First-principles data

the reaction Rh(CH3C(O)CHC(CH2)O)(acac)* → Rh(acac)* + CH3C(O)CHC(CH2)O* on Rh(111), acac: acetylacetonate; harmonic transition-state theory on rev-vdW-DF2 (remark: this method missed its lab check on barriers; DFT didn't follow the whole path); log10(k_f/s⁻¹) at 200 °C 0.3; log10(k_f/s⁻¹) at 300 °C 2.7; log10(k_f/s⁻¹) at 400 °C 4.3; lg(k_rev/s⁻¹) at 300 °C, site-normalised, unit coverages 8.4
the reaction HCOOH* → HCOO* + H* on Mo(110) precovered with 2.7 CH2CHCH2 per nm², 1.12 nm² cell; harmonic transition-state theory on rev-vdW-DF2 (remark: this method missed its lab check on clean surfaces' barriers; the barrier may be too high, as the path starts above the reactants' lowest state); log10(k_f/s⁻¹) at 200 °C 9.5; log10(k_f/s⁻¹) at 300 °C 10.3; log10(k_f/s⁻¹) at 400 °C 10.9; lg(k_rev/s⁻¹) at 300 °C, site-normalised, unit coverages -3.3
the reaction cyclo[CCCCHCH]* → CCHCHCC* on Ru(10-15); harmonic transition-state theory on RPBE//rev-vdW-DF2; log10(k_f/s⁻¹) at 200 °C 11.5; log10(k_f/s⁻¹) at 300 °C 11.8; log10(k_f/s⁻¹) at 400 °C 12.0; log10 of the reverse rate coefficient in s⁻¹ at 300 °C 2.2
the reaction SiF3N(CH3)2* → N(CH3)2* + SiF3* on Co/Si-terminated CoSi(100); harmonic transition-state theory on r²SCAN+rVV10//rev-vdW-DF2 (remark: the same calculation in rev-vdW-DF2 missed its lab check on barriers; the saddle is mainly another motion than the bond's breaking; the slab's lower magnetic state isn't used); log10(k_f/s⁻¹) at 200 °C 6.5; log10(k_f/s⁻¹) at 300 °C 7.5; log10(k_f/s⁻¹) at 400 °C 8.2; log10 of the reactive uptake coefficient per gas-surface collision at T = 300 °C -1.8
dissociation of adsorbed CH2OH into HCHO* and H* on Si-terminated TaSi2(10-12); harmonic transition-state theory on RPBE//rev-vdW-DF2; log10(k_f/s⁻¹) at 200 °C 5.7; log10(k_f/s⁻¹) at 300 °C 7.0; log10(k_f/s⁻¹) at 400 °C 7.8
CH2CHCHCCH2* → CH2CCHCCH2* + H* step on the Si-terminated PtSi(011) slab (axes b < a < c); harmonic transition-state theory on optB88-vdW//rev-vdW-DF2 (remark: the same calculation in rev-vdW-DF2 missed its lab check on barriers); log10(k_f/s⁻¹) at 200 °C -6.3; log10(k_f/s⁻¹) at 300 °C -2.9; log10(k_f/s⁻¹) at 400 °C -0.6; lg(k_rev/s⁻¹) at 300 °C, site-normalised, unit coverages 1.7; log10 of the reactive uptake coefficient per gas-surface collision at T = 300 °C 0.0
loss of one F atom from adsorbed IrF6 to the Ir(111) surface, leaving IrF5* and F*, at a NH precoverage of 5.8 per nm², slab cell with a surface area of 1.03 nm²; harmonic transition-state theory on rev-vdW-DF2 (remark: this method missed its lab check on clean surfaces' barriers; the layer rearranges into a higher form than its reference, and a lower one may exist; may be too fast, as any rise to the separated fragments isn't counted); log10(k_f/s⁻¹) at 200 °C 7.0; log10(k_f/s⁻¹) at 300 °C 7.9; log10(k_f/s⁻¹) at 400 °C 8.6; log10 of the reactive sticking coefficient at 300 °C, neglecting site blocking by the layer 0.0
elementary step CH3C(O)CHC(CH2)O* + * → CH3C(CH)O* + CH2CO* on Cu(111); harmonic transition-state theory on rev-vdW-DF2 (remark: this method missed its lab check on barriers); log10(k_f/s⁻¹) at 200 °C 0.9; log10(k_f/s⁻¹) at 300 °C 3.3; log10(k_f/s⁻¹) at 400 °C 5.0; lg(k_rev/s⁻¹) at 300 °C, site-normalised, unit coverages 11.2
reaction AlCpCl2* → AlCpCl* + Cl* on Al-terminated Al3Ti(110); harmonic transition-state theory on rev-vdW-DF2 (remark: this method missed its lab check on barriers); log10(k_f/s⁻¹) at 200 °C 11.1; log10(k_f/s⁻¹) at 300 °C 11.4; log10(k_f/s⁻¹) at 400 °C 11.6; lg(k_rev/s⁻¹) at 300 °C, site-normalised, unit coverages 12.5; log10 of the reactive uptake coefficient per gas-surface collision at T = 300 °C 0.0
decomposition of surface-bound CH3N(CH3)CH2CN(CH3)CH3 to surface-bound CH3N(CH2)CH2CN(CH3)CH3 and hydrogen adatom on Co(0001); harmonic transition-state theory on optB88-vdW//rev-vdW-DF2 (remark: the same calculation in rev-vdW-DF2 missed its lab check on barriers); log10(k_f/s⁻¹) at 200 °C 5.2; log10(k_f/s⁻¹) at 300 °C 6.5; log10(k_f/s⁻¹) at 400 °C 7.4; lg(k_rev/s⁻¹) at 300 °C, site-normalised, unit coverages 5.8
the reaction Cu(acac)2* → Cu(acac)* + acac* on Al-terminated θ-CuAl2(001) precovered with 21.9 Cu per nm², 1.83 nm² cell, acac: acetylacetonate; harmonic transition-state theory on r²SCAN+rVV10//rev-vdW-DF2 (remark: the same calculation in rev-vdW-DF2 missed its lab check on clean surfaces' barriers; the surface itself rearranges; the layer rearranges into a lower form than its reference; an adsorbed state may be short-lived; it may split as it lands; the barrier may be far too high, as the path may not begin at the reactant's lowest pose; counts from the reactant's rearranged layer; the layer is metastable; may be too fast, as any rise to the separated fragments isn't counted); log10(k_f/s⁻¹) at 200 °C 6.6; log10(k_f/s⁻¹) at 300 °C 7.8; log10(k_f/s⁻¹) at 400 °C 8.7
dissociation of Rh(CH3C(CH2)CH3)F5* into RhF5* and CH3C(CH2)CH3* on Al/Rh-terminated RhAl(110); harmonic transition-state theory on optB88-vdW//rev-vdW-DF2 (remark: the same calculation in rev-vdW-DF2 missed its lab check on barriers; only an estimate, as no saddle converged); log10(k_f/s⁻¹) at 200 °C 9.7; log10(k_f/s⁻¹) at 300 °C 10.4; log10(k_f/s⁻¹) at 400 °C 10.8; lg(k_rev/s⁻¹) at 300 °C, site-normalised, unit coverages 1.7
reaction NH3* + F* → NH2* + HF* on the W(110) surface; harmonic transition-state theory on r²SCAN+rVV10//rev-vdW-DF2 (remark: the same calculation in rev-vdW-DF2 missed its lab check on barriers; a lower minimum lies just before the saddle); log10 of the site-normalized forward rate constant in s⁻¹ at unit coverages, 200 °C 1.6; log10 of the site-normalized forward rate constant in s⁻¹ at unit coverages, 300 °C 3.4; log10 of the site-normalized forward rate constant in s⁻¹ at unit coverages, 400 °C 4.6
the reaction SiH2N(CH3)2* → SiHN(CH3)2* + H* on Si-terminated ZrSi2(021) (axes c < a < b); harmonic transition-state theory on rev-vdW-DF2 (remark: this method missed its lab check on barriers); log10(k_f/s⁻¹) at 200 °C 8.9; log10(k_f/s⁻¹) at 300 °C 9.6; log10(k_f/s⁻¹) at 400 °C 10.1; lg(k_rev/s⁻¹) at 300 °C, site-normalised, unit coverages 6.9
HCl* + O* → OH* + Cl* on an Al/Sc-terminated Al3Sc(111) slab; harmonic transition-state theory on rev-vdW-DF2 (remark: this method missed its lab check on barriers); log10 of the site-normalized forward rate constant in s⁻¹ at unit coverages, 200 °C 10.2; log10 of the site-normalized forward rate constant in s⁻¹ at unit coverages, 300 °C 10.3; log10 of the site-normalized forward rate constant in s⁻¹ at unit coverages, 400 °C 10.4; lg(k_rev/s⁻¹) at 300 °C, site-normalised, unit coverages 6.3
splitting of SiI2OH* into SiI2* and OH* on the Mo3Si(110) surface with silicon as the outermost layer; harmonic transition-state theory on rev-vdW-DF2 (remark: this method missed its lab check on barriers); log10(k_f/s⁻¹) at 200 °C 1.7; log10(k_f/s⁻¹) at 300 °C 3.6; log10(k_f/s⁻¹) at 400 °C 4.9; lg(k_rev/s⁻¹) at 300 °C, site-normalised, unit coverages 6.5
dissociation of adsorbed TaI4 into TaI3* and I* on Al-terminated Al3Ta(110); harmonic transition-state theory on optB88-vdW//rev-vdW-DF2 (remark: the same calculation in rev-vdW-DF2 missed its lab check on barriers); log10(k_f/s⁻¹) at 200 °C 11.1; log10(k_f/s⁻¹) at 300 °C 11.3; log10(k_f/s⁻¹) at 400 °C 11.5; lg(k_rev/s⁻¹) at 300 °C, site-normalised, unit coverages 6.8
reaction Ti(CH3)(Cp)* → Ti(CH3)* + (Cp)* on Si-terminated C49-TiSi2(021) (axes a < c < b); harmonic transition-state theory on RPBE//rev-vdW-DF2 (remark: a much lower path may exist; DFT didn't follow the whole path); log10(k_f/s⁻¹) at 200 °C -1.8; log10(k_f/s⁻¹) at 300 °C 1.0; log10(k_f/s⁻¹) at 400 °C 2.9; lg(k_rev/s⁻¹) at 300 °C, site-normalised, unit coverages 9.7
dissociation of adsorbed CH2N into HCN* and H* on Si-terminated Mo5Si3(110); harmonic transition-state theory on rev-vdW-DF2 (remark: this method missed its lab check on barriers; the barrier may be too low, as DFT didn't follow the whole path); log10(k_f/s⁻¹) at 200 °C 2.8; log10(k_f/s⁻¹) at 300 °C 4.6; log10(k_f/s⁻¹) at 400 °C 5.9; lg(k_rev/s⁻¹) at 300 °C, site-normalised, unit coverages 6.9
reaction cyclo[C(CCH2)CCHCHCH]* → cyclo[CCCHCHCH]* + CH2C* on Ru/Si-terminated CsCl-type RuSi(110); harmonic transition-state theory on r²SCAN+rVV10//rev-vdW-DF2 (remark: the same calculation in rev-vdW-DF2 missed its lab check on barriers); log10(k_f/s⁻¹) at 200 °C -5.2; log10(k_f/s⁻¹) at 300 °C -1.9; log10(k_f/s⁻¹) at 400 °C 0.4; lg(k_rev/s⁻¹) at 300 °C, site-normalised, unit coverages 6.0
elementary step RuCl2(CO)3(ads) + Al(ads) → RuCl(CO)3(ads) + AlCl(ads) on the Al-terminated (100) surface of RuAl; harmonic transition-state theory on r²SCAN+rVV10//rev-vdW-DF2 (remark: the same calculation in rev-vdW-DF2 missed its lab check on barriers; a lower minimum lies just before the saddle); log10 of the site-normalized forward rate constant in s⁻¹ at unit coverages, 200 °C 13.0; log10 of the site-normalized forward rate constant in s⁻¹ at unit coverages, 300 °C 13.1; log10 of the site-normalized forward rate constant in s⁻¹ at unit coverages, 400 °C 13.0
the reaction Ti(N(CH3)2)N* + H* → TiN* + HN(CH3)2* on N/Ti-terminated TiN(100); harmonic transition-state theory on r²SCAN+rVV10//rev-vdW-DF2 (remark: the same calculation in rev-vdW-DF2 missed its lab check on barriers; the saddle is only one stage's, and another may be higher; DFT didn't follow the whole path); log10 of the site-normalized forward rate constant in s⁻¹ at unit coverages, 200 °C -2.0; log10 of the site-normalized forward rate constant in s⁻¹ at unit coverages, 300 °C 0.7; log10 of the site-normalized forward rate constant in s⁻¹ at unit coverages, 400 °C 2.5; lg(k_rev/s⁻¹) at 300 °C, site-normalised, unit coverages 9.9
the reaction cyclo[CH(SiH3)CHCHCHCH]* → (Cp)* + SiH3* on Co/Si-terminated CoSi2(110); harmonic transition-state theory on r²SCAN+rVV10//rev-vdW-DF2 (remark: the same calculation in rev-vdW-DF2 missed its lab check on barriers; it probably has a faster way to split); log10(k_f/s⁻¹) at 200 °C -8.0; log10(k_f/s⁻¹) at 300 °C -4.5; log10(k_f/s⁻¹) at 400 °C -2.0; lg(k_rev/s⁻¹) at 300 °C, site-normalised, unit coverages -11.0; log10 of the reactive uptake coefficient per gas-surface collision at T = 300 °C -8.6
CH2OH_ad → CHOH_ad + H_ad on Al-terminated γ-TiAl (110); harmonic transition-state theory on optB88-vdW//rev-vdW-DF2 (remark: the same calculation in rev-vdW-DF2 missed its lab check on barriers); log10(k_f/s⁻¹) at 200 °C 4.2; log10(k_f/s⁻¹) at 300 °C 5.7; log10(k_f/s⁻¹) at 400 °C 6.8; lg(k_rev/s⁻¹) at 300 °C, site-normalised, unit coverages 4.4